DFT results

r2SCAN predicts that lithium tin selenide (Li4Sn3Se8) in No. 166 has a calculated Eg of 0.64 eV.
HSE06 predicts that strontium niobium nitride (Sr2NbN3) in No. 15 has a calculated min. direct gap of 3.41 eV and a calculated band-gap energy (incl. SOC) of 3.36 eV.